{"formula": "ordered Ge₀.₈₇₅Si₀.₁₂₅", "sg": "Pmm2", "case": "(100) plane strained biaxially by -3%", "xc": "LDA", "remark": "without LO-TO splitting", "highest Γ-point phonon frequency [cm-1]": 410}
{"formula": "WNbP₂Cl₂", "sg": "P6̄m2", "case": "using the WCrP₂Cl₂ cell parameters", "xc": "LDA", "density of states N(E) averaged over approximately EF ± 0.2 eV [states/eV per atom]": 0.526}
{"formula": "1T-hafnium disulphide", "xc": "GW (G0W0 from PBE)", "calculated Eg^dir [eV]": 2.759}
{"formula": "ordered Ge₀.₂₅Si₀.₇₅", "sg": "R3m", "case": "(0001) plane strained biaxially by +0.75%", "xc": "SevenNet-l3i5 (machine-learned potential)", "mean atomic volume [A^3/atom]": 21.4}